Simulation summary

A neutral Sr_i center in alpha-NaFeO2-type SrHfN2 (vs. pure elements, 28 atoms/cell) was studied in PW91 (remark: doubtful: it includes the strain energy of another functional's geometry), where its defect formation energy equals 9.05 eV. Within r²SCAN, monoclinic In4Al2P3As3 (Cm, no. 8) is found to have a density of 4.575 g/cm³, a mean distance to the nearest neighbour of 2.481 Å, a lattice constant a of 21.53 Å, a lattice constant b of 4.141 Å, a lattice constant c of 7.178 Å and a β of the conventional cell of 109.5 °. Ta2TeSe2S (P3m1) was studied in r²SCAN (remark: doubtful: it includes the strain energy of another functional's geometry), where its energy of formation equals -0.81 eV/atom. A neutral Ti vacancy in TiZnTe4 (P2/m) (24-atom cell, from the pure elements) was studied in r²SCAN (remark: doubtful: it includes the strain energy of another functional's geometry), where its defect formation energy equals 3.19 eV.